Computed values

We ran HISS on N on O's site with added F near the interface of amorphous HfO2 on amorphous In2O3 (2.3 Å into the amorphous In2O3 from interface 1) (remark: one site in one model; a metastable level in HSE06; includes a wider rearrangement of the stack; its depth differs with its charge; the same calculation in HSE06 missed its lab check) and found that its transition level above valence band of amorphous In2O3 (+5/+4) is 1.03 eV.